Ba2Zn2GeSn (P-6m2) by PBEsol => lowest optical-branch frequency at the BZ center (negative for an imaginary mode) 58.28 cm^-1
Pb₂AlNbO₆ (Fm-3m) by SOGGA => lowest optical-branch frequency at the BZ center (negative for an imaginary mode) 32.12 cm^-1, direction-averaged optical dielectric constant 6.945, zero-frequency electronic refractive index (directional average) 2.635, birefringence Δn (ne − no) 0.000
SrAuCuGe2 (I-4m2), +2.25% biaxial strain in the (001) plane, other dimensions held by PET-OMat-S (machine-learned potential) => lowest optical-branch frequency at the BZ center (negative for an imaginary mode) 12.38 cm^-1
VNi5 (C2/m) by r²SCAN => lowest optical-branch frequency at the BZ center (negative for an imaginary mode) 181.1 cm^-1